## SnPb₃S₄ (space group #25), neutral tin interstitial, 32 atoms per supercell
HSE06 results
calculated gap between filled and empty levels: 0.000 eV

## SiSn (space group P-3m1), (10-10) surface, 14.7 Å film, hydrogen-capped
LDA results
calculated smallest direct gap: 0.641 eV

## Ti2PS2 (space group R-3m), V substituting for Ti, 1 in 14
r2SCAN+D3(BJ) results
substitution energy: 1.28 eV

## Zn₂AgY₅ (space group #69), cadmium at the zinc position, 1 out of 8
r²SCAN results
lattice constant a: 10.46 Å
lattice constant b: 10.48 Å
lattice constant c: 15.35 Å
mean distance from the doped site to its nearest neighbour: 2.647 Å
change in volume per atom: 1.016 %

## InCuAu (space group #107), (110) slab, 9.6 Å thick film
PBEsol results
remark: doubtful
work function: 4.58 eV

## Ni₉Co₃Fe₂Mn₂ (space group #25), gold at the nickel position (site 7 of 9), x_Au = 5.56%
PBEsol results
density of states within about 0.4 eV of the Fermi level: 1.016 states/eV per atom
spin polarisation near the Fermi level: -11.99 %
net spin moment of the cell: 40.62 μB
largest spin moment on one atom: 2.924 μB

## Mo₆Nb₅Ti (space group #71)
TASK results
density of states within about 0.4 eV of the Fermi level: 0.798 states/eV per atom

## Fe3AlGe (space group R-3m), (10-11) surface, 16.8 Å film
HSE06 results
remark: doubtful: it includes the strain energy of another functional's geometry
surface energy: 1.83 J/m2

## CoCu5Sn6 (space group R-3), Mn substituting for Cu (site 1 of 3), 1 in 20
GAM results
remark: doubtful
spin polarisation near the Fermi level: -2.63 %
net spin moment of the cell: 3.774 μB

## TiTa₄C₅ (space group #71), (010) slab, 8.8 Å thick film
PET-OMat-S (machine-learned potential) results
surface energy: 1.24 J/m2

## Y₂SiSe (space group #166), (11-20) slab, 10.1 Å thick film
mBEEF results
work function: 3.83 eV

## Al₂Pd (space group #225), manganese at the palladium position, 1 out of 16
r²SCAN results
lattice constant a: 5.906 Å
mean distance from the doped site to its 8 nearest neighbours: 2.573 Å
change in volume per atom: 0.205 %

## Cd₃Mg₂S₄Te (space group #160), (11-20) slab, 4.2 Å thick film
PBEsol results
calculated smallest direct gap: 2.323 eV

## Cu₃Ag (space group #129), (100) slab, 6.8 Å thick film
PET-OMAD-S (machine-learned potential) results
surface energy: 1.65 J/m2

## Rh₃W (space group #59), (100) slab, 4.3 Å thick film
r2SCAN+SOC results
density of states within about 0.2 eV of the Fermi level: 1.291 states/eV per atom

## SnRaF₆ (space group #148), (11-20) slab, 11.3 Å thick film
PBEsol results
surface energy: 0.21 J/m2

## HgTl2SnI4 (space group C2/m), neutral Sn-on-I antisite (4-fold site), 24-atom cell
PBEsol results
remark: doubtful: the moment doesn't fit the electron count, so bands are partly filled on this k-mesh
net spin moment of the cell: 0.666 μB
largest spin moment on one atom: 0.157 μB

## Al₃PAs₂ (space group #186)
mBEEF results
remark: doubtful: it includes the strain energy of another functional's geometry
formation energy: -0.69 eV/atom

## In₄Pd₅Pt₄ (space group #2), tin at the indium position (site 2 of 2), 1 out of 8
PBEsol results
density of states within about 0.4 eV of the Fermi level: 0.450 states/eV per atom

## GaAuZr (space group #216), (110) slab, 13.2 Å thick film
HISS+SOC results
work function: 4.07 eV

## BiPd₂ (space group #36), (010) slab, 18.2 Å thick film
r²SCAN results
mean distance to the nearest neighbour: 2.759 Å
distance between the film's outermost nuclei: 16.35 Å
shortest distance between two atoms: 2.714 Å

## NiTi₂ZrSi₄ (space group #6), neutral zirconium vacancy, 32 atoms per supercell
vdW-DF2 results
density of states within about 0.4 eV of the Fermi level: 0.592 states/eV per atom

## Na₅RbAs₂ (space group #156)
HSE06 results
median energy of the optical transitions: 3.163 eV

## InPd₃As (space group #1), silver at the indium position (site 1 of 2), 1 out of 6
r²SCAN results
substitution energy: 1.22 eV